First-principles data

Formula	Space group	Case	Theory	Remark	Highest-frequency Γ mode without LO–TO splitting [cm^-1]
Au$_{2}$CuIn$_{4}$	R$\bar{3}$m	-	PET-OMat-S (machine-learned potential)	without LO-TO splitting	197
Zn2AlO4	I4/mmm	-	SevenNet-l3i5 (machine-learned potential)	without LO-TO splitting	777
CsIO$_{3}$ (cesium iodate)	R3m	(0001) plane strained biaxially by -2.4%	PET-OMat-S (machine-learned potential)	without LO-TO splitting	737
RhCu$_{7}$	Fm$\bar{3}$m	-	GFN1-xTB (tight binding)	without LO-TO splitting	179
Mg$_{2}$Sn$_{5}$S$_{5}$Se$_{2}$	R3m	-	PET-OMAD-S (machine-learned potential)	without LO-TO splitting	302
Cs$_{2}$BaZn$_{2}$S$_{4}$	C2/m	-	SevenNet-0+D3(BJ) (machine-learned potential)	without LO-TO splitting	286
ordered Fe$_{3}$Sn$_{0.5}$Si$_{0.5}$	P4/mmm	-	MACE-MPA-0 (machine-learned potential)	without LO-TO splitting	323
GeC (germanium carbide)	P3m1	at 20 GPa	r2SCAN meta-GGA	without LO-TO splitting	867
FeAsP	P2/m	-	DFT (PBEsol)	without LO-TO splitting	428
LaIr$_{2}$Al$_{2}$	I4/mmm	-	DFT (PBEsol)	without LO-TO splitting	379
SrMgGa$_{4}$	P$\bar{6}$m2	-	DFT (PBEsol)	without LO-TO splitting	208
ScInPbBr$_{6}$	P312	-	WC	without LO-TO splitting	225
AgHg$_{5}$Cu	I4mm	-	r2SCAN meta-GGA	without LO-TO splitting	123
Ta$_{3}$Co$_{4}$Al	P4/mmm	-	EAM (force field)	without LO-TO splitting	317
MgCd$_{2}$ZnTe$_{4}$	P$\bar{4}$2m	-	GAM	without LO-TO splitting	218
Fe$_{3}$PtPd$_{2}$Ni$_{2}$	Amm2	-	EAM (force field)	without LO-TO splitting	261